First-principles data

GAM predicts that a (010)-oriented surface of HgZnS2 (space group Cm) (7.9 Å film) (remark: doubtful: it includes the strain energy of another functional's geometry) has a surface energy of 0.25 J m-2.